r2SCAN+U predicts that MgFeV(P2O7)2 in P1 (at 300 K) has a phonon thermal conductivity of 3.0 W m⁻¹ K⁻¹, a monoisotopic lattice thermal conductivity of 3.0 W m⁻¹ K⁻¹, a phonon thermal conductivity for a grain size of 100 nm of 2.3 W m⁻¹ K⁻¹, a lattice thermal diffusivity α$_{L}$ of 1.4 mm²/s, an isochoric volumetric heat capacity of 2.14 MJ/(m³ K) and a heat-capacity-weighted anharmonic phonon linewidth as a percentage of frequency of 2.1.